Simulation summary

crystal  case  functional  remark  result
clean (010) surface of orthorhombic NiSi (Pnma, b < a and b < c)  reaction C4H9S* → C4H8 + SH* at a full inhibitor layer of butanethiol (bound by BuSH → C4H9S* + H*; 4.4 per nm²), 1.13 nm² supercell  RPBE//r2SCAN+rVV10  r2SCAN+rVV10 missed its lab check on layers' densities and losses; the slab has a lower form  activation barrier 1.87 eV; reaction energy before product desorption 1.43 eV; overall reaction energy to the desorbed, non-interacting products 0.50 eV; E_des of the gaseous product -0.93 eV
aminated monoclinic HfO2(001) with 3.8 × 10¹⁴ cm⁻² bridging NH2 and 3.8 × 10¹⁴ cm⁻² bridging OH  reaction N-H* + HfCl4 → N-HfCl3* + HCl, 1.06 nm² supercell  optB88-vdW//r2SCAN+rVV10  r2SCAN+rVV10 missed its lab check on barriers; the slab has a lower form  Ea from the adsorbed state 1.49 eV; ΔETS (vs. separated reactants) -0.66 eV
bare Ru(0001)  reaction Cu(hfac)2 → Cu(hfac)* + hfac* (Cu(hfac)2 = bis(hexafluoroacetylacetonato)copper), 1.57 nm² cell  rev-vdW-DF2//r2SCAN+rVV10  r2SCAN+rVV10 missed its lab check on barriers; a higher saddle may lie on the way; an unconfirmed saddle; crowded by its periodic images; the adsorbed molecule has a nearly broken bond  Ea from the adsorbed state 0.88 eV
a-SiO2 slab with 4.1 surface OH per nm²  reaction O-[C5H10F3Si]* + Ru(EtCp)2 → O-Ru(EtCp)* + [C5H10F3Si]EtCp (Ru(EtCp)2 = bis(ethylcyclopentadienyl)ruthenium) at a full inhibitor layer of (dimethylamino)dimethyl(3,3,3-trifluoropropyl)silane (bound by SiMe2(C2H4CF3)(NMe2) + H* → SiC5H10F3* + C2H7N; 2.1 per nm²), less one molecule per cell,, 1.45 nm² supercell  optB88-vdW//r2SCAN+rVV10  not checked against measurements; a higher saddle may lie on the way; an unconfirmed saddle; one patch of a glass that a learned potential made; the slab has a lower form  ΔETS (vs. separated reactants) 2.26 eV; Ea from the adsorbed state 3.74 eV